Calculated properties

Task: estimate the r²SCAN result for Mn2Rh3Bi(100) (No. 129).
Answer: surface energy σ 1.34 J m-2

Q: What does r²SCAN give for the (111) surface of CaF2 (Fm-3m)?
A: The surface energy σ is 0.49 J m-2.
Measurements on it find a surface energy of 0.45 J/m² (single crystal, (111) face, low temperature, cleavage).

Task: estimate the r²SCAN result for beta-NbO(PO4) (No. 14).
Answer: ρ 3.39 g/cm^3, formation energy ΔEcp relative to the most competing phases -39 meV/atom and cohesion energy 6.13 eV/atom

Q: What does r²SCAN give for Fe13Pt3(013) (No. 38)?
A: The surface energy σ is 2.28 J m-2.

Task: estimate the r²SCAN result for CaNb2O4(001) (No. 63).
Answer: E_vac − EF 2.12 eV

Task: estimate the r²SCAN result for BeSc2CO2(10-11) (No. 186) (remark: may be polar).
Answer: surface energy σ 1.65 J m-2

Task: estimate the r²SCAN result for W3NiGa2C (No. 227).
Answer: ρ 14.21 g/cm^3, formation energy ΔEcp relative to the most competing phases 118 meV/atom, cohesion energy 6.07 eV/atom and DOS at EF 0.50 per eV per atom

Q: What does HSEsol give for LaAlF6 (No. 166)?
A: The theoretical direct gap Eg^dir is 8.94 eV, the ρ is 5.18 g/cm^3 and the formation energy ΔEcp relative to the most competing phases is 48 meV/atom.

Q: What does r²SCAN give for CsAlAs2Se4S (No. 1)?
A: The net spin moment is 0.00 μB per atom.

Task: estimate the r2SCAN+rVV10 result for Ba3AlO3NHF (No. 64).
Answer: atomic volume 15.4 A^3/atom

Task: estimate the r2SCAN+rVV10 result for Cu2ReCl6 (P21/c).
Answer: ρ 4.37 g/cm^3, formation energy ΔEcp relative to the most competing phases 57 meV/atom and cohesion energy 3.45 eV/atom

Q: What does r²SCAN give for LiMnPd14S16 (Cm)?
A: The ρ is 6.15 g/cm^3, the formation energy ΔEcp relative to the most competing phases is 48 meV/atom and the cohesion energy is 3.93 eV/atom.

Q: What does r²SCAN give for NbW3 (No. 63)?
A: The bulk modulus K is 281 GPa.

Q: What does r²SCAN give for Er2Mg2Ru (I4/mmm)?
A: The atomic volume is 23.1 A^3/atom.

Task: estimate the r²SCAN result for C40 NbSi2 (No. 180).
Answer: ρ 5.67 g/cm^3, cohesion energy 5.79 eV/atom and DOS at EF 0.34 per eV per atom
Experiment gives it a density of 5.7 g/cm³ (X-ray).

Task: estimate the r2SCAN+rVV10 result for In4SbAs3(110) (No. 63).
Answer: surface energy σ 0.42 J m-2